| formula | system | method | remark | result |
|---|---|---|---|---|
| HfO2 with the monoclinic P21/c structure, Mg acceptors on 3.12% of the cation sublattice, O-site vacancies (1.56%) providing charge compensation | Hf31MgO63 SQS supercell, one configuration, matched to the polar phase's (111) plane at 0% biaxial strain, own lowest-energy orientation | r2SCAN+rVV10 | the monoclinic phase is strongly distorted | Born effective charge Z* of Mg (average) 2.28 e; Born effective charge Z* of Hf (average) 5.16 e; Born effective charge Z* of O (average) -2.58 e |
| t-Hf0.5Zr0.5O2:Mg (P42/nmc) with 6.25% Mg on the cation sublattice and 3.12% charge-compensating V_O on the O sublattice | Hf15Zr15Mg2O62 SQS supercell, one configuration, matched to the polar phase's (111) plane at 0% biaxial strain, own lowest-energy orientation | r2SCAN+rVV10 | the tetragonal cell is distorted, and is tetragonal only on average | Born effective charge Z* of Mg (average) 2.23 e; Born effective charge Z* of Hf (average) 5.19 e; Born effective charge Z* of Zr (average) 5.32 e; Born effective charge Z* of O (average) -2.61 e |
| Mg,W-codoped polar orthorhombic Hf0.5Zr0.5O2 (Pca2₁) with 3.12% Mg and 3.12% W on the cation sites | cell and ions relaxed to zero stress, single Hf15Zr15MgWO64 SQS cell | r2SCAN+rVV10 | - | Born effective charge Z* of Mg (average) 2.41 e; Born effective charge Z* of Hf (average) 5.26 e; Born effective charge Z* of Zr (average) 5.33 e; Born effective charge Z* of W (average) 6.74 e; Born effective charge Z* of O (average) -2.62 e |
| wurtzite Al0.75Sc0.25N alloyed with Mg and Zr at 4.17% and 4.17% of the cation sites, respectively | cell and ions relaxed to zero stress, single Al32Sc12Zr2Mg2N48 SQS cell | r2SCAN+rVV10 | - | mean Z*_⊥(Mg), perpendicular to c 1.86 e; average cc component of the Born effective charge tensor of Mg 1.93 e; mean Z*_⊥(N), perpendicular to c -2.74 e; average cc component of the Born effective charge tensor of N -2.91 e |